First-principles data

Mo on C's site in 4H-SiC in P63mc (4H polytype, hexagonal (h) C site, neutral, Mo relaxed off the site, like an interstitial beside a vacancy, averaged over directions) was studied in PBEsol (partly with r²SCAN force constants) + T-matrix and Boltzmann transport (remark: the same calculation in r2SCAN missed its lab check; from a small supercell, whose images affect the defect strongly), where its defect concentration for a 10% reduction in lattice thermal conductivity at room temperature equals 1.2e+18 cm^-3 and its defect concentration for a 50% reduction in lattice thermal conductivity at room temperature equals 2.5e+19 cm^-3.